LaCu2Si2 (space group I4/mmm), r2SCAN structure by r2SCAN + spin-orbit coupling → a-axis ρ₀λ figure of merit in the constant-mean-free-path approximation 16.4 ×10⁻¹⁶ Ω m², (ρ₀λ)_c, constant mean free path 13.5 ×10⁻¹⁶ Ω m², ρ·λ (constant-MFP model, with ρ taken as 3/Tr σ) 15.3 ×10⁻¹⁶ Ω m²
interstitial O in a stack of orthorhombic Hf0.5Zr0.5O2 between TiN(111) electrodes, 1.2 Å from the electrode's outer plane at interface 2, 6.3×10¹³ per cm² by LAK (remark: one site in one model; the oxide holds a little charge at the Fermi level; only its sign was checked against measurements) → shift in electron barrier height (positive if the EWF increases) -0.02 eV
first transition state in the aqueous cleavage of the Si-Si bond of Si(OH)F2-SiH3 (a cluster model of silicon) by OH⁻, 3 further explicit waters, etchant at 1 mol/L, associative path; at this point: Si-O forms and 2 H transfers by B3LYP-D4/C-PCM → interatomic distance r(Si-Si) for the bond to the departing group 2.331 Å, magnitude of the imaginary frequency ν‡ 124 cm^-1, Si···O distance for the bond being formed 2.204 Å, bond angle between the attacking and departing groups 80 °
amorphous InGaZnO$_4$ with a low mass density of 5.24 g cm⁻³, O atom (bonded to 1 Ga and 3 Zn; 2.94 Å from the defect) at an O vacancy holding one H (charge +1; as H on metal; the missing O was bonded to 1 In, 1 Ga and 1 Zn; nearest metals Zn at 1.8 Å, In at 2.0 Å, Ga at 2.8 Å, Zn at 3.0 Å and Zn at 3.3 Å) by DFT (r2SCAN) (remark: such values missed their lab check; a learned potential made the glass; the structure isn't a minimum in HSE06) → ¹⁷O NMR quadrupolar coupling parameter C_Q 3.05 MHz, quadrupole asymmetry parameter η 0.39
reaction TaHCp2* → TaH(Cp)* + (Cp)* on Si-terminated TaSi2(10-12) by RPBE//rev-vdW-DF2 (remark: this method puts whole depositions too far uphill) → reaction energy with each species adsorbed separately -1.00 eV
splitting of CCHCHCC* into co-products CHCC* and CHC* on the (110) face of molybdenum by r2SCAN+rVV10//rev-vdW-DF2 (remark: not checked against measurements) → reaction energy with each species adsorbed separately -0.41 eV
amorphous SiO2 with one OH group to six Si (modelled as Si36O75H6), reaction Si-O + HF → Si-F + H-O of one molecule with one Si-O bond, at one 1.61 Å bond picked as typical, with the attacked Si bonded to 4 O, and the leaving O to 2 Si at an angle of 156° to the bond by transition-state theory on r2SCAN+rVV10 (remark: not checked against measurements; the glass is a bond-switching model; rough, as the saddle's unstable mode wasn't resolved; the attacked bond doesn't fully break; no tunnelling or back reaction) → log10 prefactor (s⁻¹, incl. ZPE term, 900 °C) 12.3
amorphous SiO$_2$ with 4.1 OH/nm², reaction O-H* + Hf(MeCp)2Me(OMe) → O-Hf(MeCp)2(OMe)* + CH4 (Hf(MeCp)2Me(OMe) = methoxo(methyl)bis(methylcyclopentadienyl)hafnium) at a full inhibitor layer of acetic acid (bound by AcOH + OH* → C2H3O2* + H2O; 3.4 per nm²), less one molecule per cell,, 1.45 nm² cell, gas at 10 Pa by transition-state theory on HSE06-D3(BJ)//r2SCAN+rVV10 (remark: not checked against measurements; one patch of a glass that a learned potential made; the slab has a lower form; with estimated vibrations) → log10(net TOF / s⁻¹) at 150 °C, without competing reactions -2.2, log10(net TOF / s⁻¹) at 250 °C, without competing reactions -2.2, log10(net TOF / s⁻¹) at 350 °C, without competing reactions -2.1
bare W(110), full inhibitor layer of phenylphosphonic acid (bound by PhPO3H2 → PC6H6O3* + ½ H2), 1.48 nm² cell, 2.0 molecules per nm² by r2SCAN+rVV10 → mean oxygen-tungsten bond length to the surface 2.12 Å, mean phosphorus-tungsten bond length to the surface 3.07 Å, mean carbon-tungsten bond length to the surface 2.43 Å, average Bader charge on each molecule's largest adsorbed fragment -2.00 e, supercell dipole moment change from the uninhibited surface, positive when the positive end points to the vacuum 1.16 e Å
gas-phase reaction InCl2(OtBu) → InCl2(OH) + Me2C=CH2 by ωB97M(2)//PBE0-D3(BJ) (remark: not checked against measurements) → ΔH‡_298K for a single step 231.2 kJ/mol
bare bixbyite Y$_2$O$_3$(111) surface, reaction Y(tfac)* + Htfac(g) → Y(tfac)2* + H* (on O) (tfac = trifluoroacetylacetonate) at a top Y atom (originally bonded to 5 O), 1.94 nm² cell by HSE06-D3(BJ)//r2SCAN+rVV10 (remark: not checked against measurements; a state may be metastable) → ΔE$_{uptake}$ of the ligand -2.22 eV
clean copper (111) surface, ordered monolayer of the phosphonic acid C11H23O3P (R-PO(OH)2 → RPO3H* + ½ H2, R = undec-10-enyl), 5.21 molecules per nm², 2 per cell by r2SCAN+rVV10 on rev-vdW-DF2 geometries (remark: this kind of calculation missed its lab check; such changes were mostly too negative) → work function change upon coating -0.73 eV
polar orthorhombic (Pca21) Hf$_{0.5}$Zr$_{0.5}$O$_2$ with Gd on 6.25% of the cation sites and Ta on 6.25% of the cation sites, stress-free, one quasi-random Hf14Zr14Gd2Ta2O64 cell, uniform polarization reversal through the tetragonal structure by r2SCAN+rVV10 (remark: 4f levels left out) → V/N$_{cation}$ at the transition state 33.92 Å³, calculated band-gap energy (at the transition state) 4.32 eV
adsorbed MoF$_6$ on β-Ga$_2$O$_3$(010) after fluorination to 2.9 terminal plus 8.7 bridging F per nm², coverage 0.73 per nm², intact by r2SCAN+rVV10 (remark: the surface is metastable, as it has a lower form) → q$_{ads}$ (Bader, net) -0.10 e, vacuum-level change caused by the adsorbate -0.47 eV
slab of GaN(0001) passivated with OH on ¾ of its uppermost Ga atoms and H$_2$O on the remaining ¼, etch step *Ga + *OH + HF(g) + H2O(g) → *Ga-F + H2O(g) + H2O(g) (HF turning OH into H2O, with H2O as the proton's relay), 1.05 nm² cell by RPBE//r2SCAN+rVV10 (remark: not checked against measurements; a barrierless path may exist; a lower path may exist; other bonds change too; the polar slab has an unscreened field; the surface is metastable, as it has a lower form) → activation energy E$_a$, referenced to the adsorbed state 0.53 eV, overall energy barrier, desorption included (largest energy rise from any state to any later state) 0.84 eV
gaseous SnMe2(CF3), name: dimethyl(trifluoromethyl)tin by binary-encounter-Bethe (BEB) theory on Hartree-Fock orbitals with an ωB97M-V threshold (remark: not checked against measurements) → electron-impact TICS at 10 eV 0.293 Å², electron-impact TICS at 12 eV 0.680 Å², electron-impact TICS at 15 eV 1.57 Å², electron-impact TICS at 20 eV 3.96 Å², electron-impact TICS at 30 eV 8.20 Å², electron-impact TICS at 50 eV 12.1 Å²
polar orthorhombic (Pca21) ZrO2, (001) film at +3% biaxial strain by DFT-LDA (remark: not checked against measurements) → a lattice parameter 5.370 Å, lattice parameter b 5.167 Å, cell parameter c 4.936 Å
the aqueous conversion of [Hf(C3H2O4)(OH)3(H2O)]⁻ (distorted octahedral, singlet, ligand bound by 2 carboxyl O) to [Hf(C3H2O4)(OH)3]⁻ (trigonal bipyramidal, singlet, ligand bound by 2 carboxyl O), balanced by liquid water; ligand, in any protonation state: malonate by r2SCAN-D4/SMD//B3LYP-D4 with no outer waters (remark: not checked against measurements) → Gibbs energy change under standard-state conditions at 25 °C 18.5 kJ/mol
bare (101) surface of anatase TiO$_2$, ordered monolayer of the phosphonic acid C12H11O3P (R-PO(OH)2 → RPO3H* + H*, R = biphenyl-4-yl, H* on a surface anion) by rev-vdW-DF2 (remark: not checked against measurements; a small difference, which magnifies errors; at one density or more, not every molecule is bonded to the surface; at one density or more, protons moved, so the layer isn't quite the equation's product) → differential reaction energy per molecule from 3.45 to 5.17 molecules/nm² (negative = favorable) -0.2 eV
alpha-Al$_2$O$_3$ (space group No. 167), P on the Al site, charge +1, spin 1/2, about C3 symmetry, nucleus: Al with 6 O at 1.83 to 1.97 Å, 3.67 Å from the atom with the most spin, mean of 3 alike by DD-PBE0 on HSE06 geometries (remark: this charge is never the stable one; the isotropic part lacks core polarization) → ²⁷Al isotropic hyperfine coupling constant 4.93 MHz, axial hyperfine coupling constant b of ²⁷Al with A∥ = a + 2b 0.90 MHz
amorphous Zn2SiO4, reaction Si-O + H2O → Si-OH + H-O of one molecule with one Si-O bond, at one 1.6 Å bond picked for a low transition state, with the attacked Si bonded to 4 O, and the leaving O to 1 Si and 1 Zn at an angle of 109° to the bond by rev-vdW-DF2 on r2SCAN+rVV10 geometries (remark: not checked against measurements; a learned potential made the glass; other bonds change too; the search is unsure in glasses with a metal) → ΔE(free molecule + empty glass → pre-reaction complex) -0.74 eV
Ru(0001) with 4.0 Cl per nm² on its terrace, etch step *RuCl2 + *Cl → RuCl3(g) (the Ru is an adatom, and takes Cl from the terrace), 1.01 nm² cell by r2SCAN+rVV10 (remark: not checked against measurements; other bonds change too; the open-shell product is less sure) → ΔE$_{rxn}$ (to separated products) 5.99 eV, product desorption energy 5.60 eV
freestanding HfO$_2$ membrane with (001) faces and 6 cation layers, derived from the tetragonal P42/nmc polymorph, indexed on a 3.6 × 3.6 × 5.2 Å cell, with 1 H2O taken up on each face per 25 Å² cell by LDA on r2SCAN+rVV10 geometries (remark: the same calculation in r2SCAN+rVV10 missed its lab check; the film left that phase as it relaxed, and what it became depends on the search) → E$_{ads}$ per H$_2$O on the clean slab (negative if exothermic) -2.650 eV
gas-phase reaction LaH3 + NH3 → LaH2(NH2) + H2 by CCSD(T)//PBE0-D3(BJ) (remark: not checked against measurements; the reactants first form a complex; the barrier from the reactants' complex may be much higher) → ΔH‡ (298 K), one step, relative to separated reactants -59.7 kJ/mol
gaseous IrCl2Br, name: bromodichloroiridium by r2SCAN-D4//ωB97X-D3(BJ) (remark: not checked against measurements; a ground state's spin is unsure) → IE_ad 9.13 eV, adiabatic electron affinity 3.09 eV, vertical detachment energy of the anion 3.24 eV
gas-phase dissociation ZnCl2(PMe3) → ZnCl(PMe3) + Cl by ωB97M-V//ωB97X-D3(BJ) (remark: not checked against measurements) → 0 K bond dissociation energy 4.69 eV
the gas-phase dissociation CoF(CO) → CoF + CO by ωB97M-V//ωB97X-D3(BJ) (remark: not checked against measurements; unsure, as CCSD(T) disagrees; a ground state's spin is unsure; spin-contaminated) → 0 K bond dissociation energy 1.66 eV
BeO (space group P63mc), slip by 1/3[1-100] on (0001), in the glide set, under 2% tensile biaxial strain in the plane by DFT (r2SCAN) → slip vector magnitude 1.585 Å
a-WO$_3$ with 4.1 OH/nm² (W native oxide model), reaction [C4H12NSi]H* + MoO2Cl2 → [C4H12NSi]MoO2Cl* + HCl at a full inhibitor layer of bis(dimethylamino)dimethylsilane (bound by SiMe2(NMe2)2 + 2 H* → SiC4H13N* + C2H7N; 2.0 per nm²), 1.46 nm² cell by optB88-vdW//r2SCAN+rVV10 (remark: not checked against measurements; from a constrained structure, not a true saddle; one patch of a glass that a learned potential made; other bonds change too; the reference layer relaxed to a lower form) → E$_{TS}$ relative to the separated reactants -0.01 eV, activation energy E$_a$ referenced to the adsorbed state 0.92 eV
4H-SiC, B on the C site, in its lowest form at each charge by DD-r2SCAN (remark: not checked against measurements) → lowest principal value of the defect elastic dipole, q = -1, Fermi energy at the valence-band maximum (expansion positive) 6.4 eV, intermediate principal value of the elastic dipole tensor (positive = expansive) for charge state -1, Fermi level at the VBM 6.4 eV, most positive principal value of the elastic dipole tensor for charge state -1, Fermi level pinned at the VBM (positive for an expansive defect) 10.5 eV
the aqueous equilibrium [Ge(OH)5]⁻ + Cl⁻ + H⁺ ⇌ [GeCl(OH)4]⁻ + H2O by DLPNO-CCSD(T)/CBS//B3LYP-D4 plus ωB97M-V/SMD solvation with no outer waters and a literature proton hydration energy (remark: not checked against measurements, and ωB97M-V/SMD's mean absolute error on binding constants is 8.1 log units) → common logarithm of the reaction equilibrium constant at 25 °C 13.7
polar orthorhombic (Pca21) Hf0.5Zr0.5O2 with Gd on 3.12% of the cation sites, Ga on 3.12% of the cation sites and compensating vacancies on 1.56% of the O sites, stress-free, one quasi-random Hf15Zr15GdGaO63 cell by hybrid DFT (HSE06) (remark: not checked against measurements; 4f levels left out) → calculated band-gap energy (counting any defect levels) 5.16 eV